Calculated properties

Formula  Symmetry  Case  Method  Remark  Result
Mg3Ag2Al7  R-3m, #166  Si-on-Al substitution (7-fold site), 1 of 28 replaced  HSEsol  doubtful  N(E) within ~0.4 eV of E_F 0.274 states/eV per atom
Nb5Se4  I4/m, #87  -  SG4  -  N(E) within ~0.4 eV of E_F 0.545 states/eV per atom
La2Al2Se  -  (11-20) surface slab, thickness: approx. 9 Å, indexing: ordered cell  HISS  doubtful: this k-mesh is coarse for a metal  WF 3.58 eV
δ′-NbN  P63/mmc, #194  Pd-on-Nb substitution, 1 of 18 replaced  r²SCAN  -  substitution energy 4.06 eV